Simulation summary

Compound; System; Functional; Remark; Result
(110)-oriented silicon in which every top surface atom carries one H atom; etch step (*Si)(*SiH)2Si(OH) + H2O(g) → (*SiH)2Si(OH)2 + *SiH (H2O breaking the Si-Si back bond), 1.25 nm² surface cell; r²SCAN+rVV10; -; "dipole change Δμ per cell along the outward surface normal (TS minus starting surface) 0.38 e Å; partial atomic charge (Hirshfeld) of the reacting O in the transition structure -0.12 e; partial atomic charge (Hirshfeld) of the reacting H in the transition structure 0.12 e; Δμ⊥ per cell (initial surface → adsorbed products, outward positive) 0.11 e Å"
amorphous SiO2 with 1.4 free OH per nm²; etch step (*O)3Si(OH) + HF(g) + HF(g) → (*O)2SiF(OH) + *OH + HF(g) (HF breaking the Si-O back bond, with a second HF as the proton's relay), at the Si that starts bonded to O at 1.62, O at 1.64, O at 1.64 and O at 1.66 Å, whose 1.66 Å bond breaks, 1.45 nm² cell; r²SCAN+rVV10; "one patch of a glass that a learned potential made; one site of one small amorphous model; other bonds change too; the surface is metastable, as it has a lower form"; "dipole change Δμ per cell along the outward surface normal (TS minus starting surface) -0.34 e Å; highest occupied eigenvalue of the reacted slab, referenced to the vacuum level, with no gas-phase products present -7.68 eV; position of the slab's lowest empty electronic level after the step and loss of any gaseous product (vacuum level set to zero) -1.68 eV; change in outward dipole moment per cell after the reaction step and removal of any gaseous product, relative to the surface before the step 0.25 e Å"